Crystal & Space group & Functional & Remark & Energy of mixing ΔE$_{mix}$ (reference states: NbOI$_3$ and TaOI$_3$, both in space group C2/m) [meV atom⁻¹] \\
\hline
TaNbO$_2$I$_6$ & Cm & HSE06+D3(BJ) & doubtful: the cell and its end members may not have kept one structure & -0.130 \\